Li5CuO4 (C2/m, monoclinic) was studied in r2SCAN (remark: without LO-TO splitting), where its top optical phonon equals 652 cm⁻¹.
Tl4SbPBi2 (I-4, tetragonal) was studied in MACE-MPA-0 (machine-learned potential) (remark: without LO-TO splitting), where its top optical phonon equals 229 cm⁻¹.
BeCu2SiS4 (I-42m, tetragonal) was studied in HSE12, where its calculated band gap equals 3.12 eV.
PtAg2Cu3 (P-6m2, hexagonal) was studied in LDA (VWN), where its density of states within about 0.2 eV of the Fermi level equals 0.331 states/eV per atom.
Pb5SnTe6 (P-3m1, trigonal) was studied in PET-MAD-S 1.6 (machine-learned potential), where its shear modulus (Hill average) equals 20.34 GPa, its Young's modulus (Hill average) equals 51.87 GPa, its elastic constant C11 equals 64.83 GPa, its elastic constant C12 equals 18.46 GPa, its elastic constant C13 equals 31.82 GPa and its elastic constant C33 equals 52.17 GPa.
NiInSn (Ima2) was studied in SG4 (remark: doubtful: the cell and its end members may not have kept one structure), where its energy of mixing from NiIn2 and NiSn2 in the I4/mcm structure equals -22.93 meV/atom.
Ti5MoN6 (P-62m, hexagonal) was studied in PET-OMat-S (machine-learned potential), where its bulk modulus equals 279 GPa.
Sn5SSe3Te (R3m) (+0.75% uniaxial strain along [0001]) was studied in HSE06, where its volume equals 28.2 Å³ per atom.
RbInBr6 (P1) was studied in PBEsol (remark: doubtful), where its mean electron mass equals 2.05 electron masses.
Ba2SrTiSn2O9 (P-3m1, trigonal) was studied in SevenNet-l3i5 (machine-learned potential) (remark: doubtful: the cell and its end members may not have kept one structure), where its energy of mixing from Ba3TiSn2O9 and Sr3TiSn2O9 in the P-3m1 structure equals 2.568 meV/atom.
Within SCAN+rVV10, Tl2AsPF8 (C2, monoclinic) is found to have a mean electron mass of 1.39 electron masses.
NaBaScWO6 (F-43m, cubic) was studied in WC (remark: doubtful: it includes the strain energy of another functional's geometry), where its energy of formation equals -2.87 eV per atom.